Crystal  System  Method  Remark  E_mix (reference: TiS2 and TiSe2 sheets of the same type) [meV per atom]
ordered TiSe0.5S1.5  2D form  DFT-PBEsol  doubtful: it includes the strain energy of another functional's geometry  -5.523
TiSeS  2D form  DFT-PBE  doubtful: the cell and its end members may not have kept one structure  -7.321